antiparallel bilayer of CdI2-type CaCl2 midway between AbC AcB and AbC BaC stacking, stacking notation starts at the bottom, capitals mark anions by DFT-LDA (remark: not checked against measurements) → energy measured from that of the AbC AcB stacking sequence 16.59 meV per unit cell, distance from the top atomic plane of the lower layer to the bottom atomic plane of the upper layer 2.932 Å
antiparallel heterostructure with CdCl2 as the upper layer and SnSe2 as the lower layer, at the midpoint of the AbC AcB to AbC BaC sliding path, stacking listed bottom to top, anions in uppercase, layers strained to a common in-plane lattice constant by DFT-LDA (remark: not checked against measurements) → energy measured from that of the AbC AcB stacking sequence 13.93 meV per unit cell, distance from the top atomic plane of the lower layer to the bottom atomic plane of the upper layer 3.079 Å, dipole potential step (upper vacuum relative to lower vacuum) 92.4 mV
ZrSSe on ZrS2 with the Se plane at the interface (Se-Zr-S upward), midway between AbC AcB and AbC BaC stacking, stacking listed bottom to top, anions in uppercase, layers strained to a common in-plane lattice constant by DFT-LDA (remark: not checked against measurements) → energy measured from that of the AbC AcB stacking sequence 13.71 meV per unit cell, distance from the top atomic plane of the lower layer to the bottom atomic plane of the upper layer 2.974 Å, dipole potential step (upper vacuum relative to lower vacuum) 67.1 mV
a bilayer of SnSSe (S-Sn-Se from the bottom) on SnS2 in AbC BaC stacking, sites lettered from the bottom, anions in capitals, strained to a common lattice by DFT-LDA (remark: not checked against measurements) → energy measured from that of the AbC AcB stacking sequence -6.83 meV per unit cell, distance from the top atomic plane of the lower layer to the bottom atomic plane of the upper layer 2.719 Å, dipole potential step (upper vacuum relative to lower vacuum) 255.2 mV, interlayer shear phonon frequency with the layers treated as rigid 23.2 cm⁻¹, interlayer breathing mode of rigid layers 33.8 cm⁻¹
an antiparallel bilayer of CdI2-type ZnBr2 on SnS2 in AbC BaC stacking, sites lettered from the bottom, anions in capitals, strained to a common lattice by rev-vdW-DF2 (remark: not checked against measurements; sensitive to the choice of valence shells) → energy measured from that of the AbC AcB stacking sequence 1.73 meV per unit cell, distance from the top atomic plane of the lower layer to the bottom atomic plane of the upper layer 3.139 Å
ZrSSe/ZrSe2 van der Waals bilayer in AbC CbA stacking, upper ZrSSe layer with S facing ZrSe2, Se facing vacuum and Zr in between, stacking listed bottom to top, anions in uppercase, layers strained to a common in-plane lattice constant by HSE06-D3(BJ) on r2SCAN+rVV10 geometries (remark: not checked against measurements; sensitive to the layer spacing, which this method didn't relax) → energy measured from that of the AbC AcB stacking sequence 108.10 meV per unit cell
bilayer of BiTeBr (Br-Bi-Te from the bottom) on BiTeBr (Te-Bi-Br from the bottom) midway between AbC AcB and AbC BaC stacking, stacking notation starts at the bottom, capitals mark anions by optB86b-vdW (remark: not checked against measurements; sensitive to the choice of valence shells) → energy measured from that of the AbC AcB stacking sequence 19.46 meV per unit cell, distance from the top atomic plane of the lower layer to the bottom atomic plane of the upper layer 3.105 Å